According to ωB97M-V//ωB97X-D3(BJ), gaseous AuF2 (name: gold difluoride) has a negative-ion energy change on relaxing from the neutral's geometry of -0.17 eV.
At the ωB97M-V//ωB97X-D3(BJ) level, gaseous VH2 (name: vanadium dihydride) shows a negative-ion energy change on relaxing from the neutral's geometry of -0.07 eV.
According to ωB97M-V//ωB97X-D3(BJ), gaseous Cr(CO)5 (name: pentacarbonylchromium) has a negative-ion energy change on relaxing from the neutral's geometry of -0.25 eV.
At the ωB97M-V//ωB97X-D3(BJ) level, gaseous RhCl (name: rhodium monochloride) (remark: spin-contaminated) shows a negative-ion energy change on relaxing from the neutral's geometry of -0.01 eV.